First-principles data

formula, symmetry, method, bulk modulus [GPa]
SnGe9, Imm2, GFN1-xTB (tight binding), 69
ScYN2, P4/mmm, DFT (PBE), 175